DFT results

Within hybrid DFT (HSE06), a neutral Nb-site vacancy (site 5 of 5) in MoNb11 (space group C2/m, monoclinic) (36-atom cell) is found to have a mean density of states in a window of roughly ±0.4 eV centred on E_F of 1.059 states/eV per atom.

Within DFT (r2SCAN), a neutral Ag vacancy (site 4 of 4) in Ag7Cu (space group P-1) (24-atom cell) (remark: doubtful: the k-mesh, or the interpolation on it, may be too coarse) is found to have a mean density of states in a window of roughly ±0.4 eV centred on E_F of 0.243 states/eV per atom.